Simulation summary

1. LaSc2In3 (P4/mmm), Ti substituting for Sc, 1 in 8: r²SCAN substitution energy E_sub 1.05 eV